Simulation summary

Q: What does r2SCAN give for Cs3Ac3PuO8 in R-3m?
A: The net magnetic moment μ is 0.00 Bohr magnetons per atom.

Task: estimate the r2SCAN result for UCuPO in P4/nmm.
Answer: net magnetic moment μ 0.00 Bohr magnetons per atom

Task: estimate the r2SCAN+U result for CuZn<sub>4</sub>(TeO<sub>3</sub>)<sub>4</sub>Cl<sub>2</sub> in P-1.
Answer: net magnetic moment μ 0.04 Bohr magnetons per atom

Q: What does r2SCAN+U give for K<sub>2</sub>FeCr<sub>2</sub>O<sub>8</sub>·2H<sub>2</sub>O in P-1?
A: The net magnetic moment μ is 0.21 Bohr magnetons per atom.